First-principles data

Within PBEsol, hexagonal SnMn₄Sb₃ [P6̄m2, no. 187] (spins parallel) is found to have a net moment of 1.38 μB per atom.
Within r²SCAN, trigonal Mn₃Hg₃Se₂Te₄ [P3m1, no. 156] is found to have a net moment of 1.25 μB per atom.
MnRh [Pm-3m] (spins 120° spiral) was studied in r²SCAN, where its net moment equals 0.00 μB per atom.
trigonal Co₂Fe₃ [P3̄m1, no. 164] was studied in r²SCAN, where its net moment equals 2.37 μB per atom.